{"compound": "zinc-blende GaAs", "system": "in the AlAs lattice", "method": "r2SCAN", "⟨dNN⟩ [Å]": 2.458, "average nearest-neighbor distance at the 4-coordinate Ga site [Å]": 2.458}
{"compound": "V2S3Se", "system": "sheet", "method": "PBEsol", "⟨dNN⟩ [Å]": 2.350, "vertical distance between the top and bottom atoms [Å]": 3.132, "lattice constant a [Å]": 3.158, "lattice parameter b [Å]": 5.468, "average nearest-neighbor distance at the 6-coordinate V site [Å]": 2.367}
{"compound": "Li₂WO₃", "space_group": "C2/c, no. 15", "system": "in the Li₂CrO₃ lattice", "method": "PBE", "⟨dNN⟩ [Å]": 1.930, "average nearest-neighbor distance at the 6-coordinate W site [Å]": 2.050}
{"compound": "MgZn₃O₄", "space_group": "P3m1, no. 156", "system": "-3.6% biaxial strain parallel to (0001), zero out-of-plane strain", "method": "PBEsol", "⟨dNN⟩ [Å]": 1.925, "shortest O–neighbor distance in the first coordination shell [Å]": 1.910, "distance from O to its farthest first-shell neighbor [Å]": 1.936}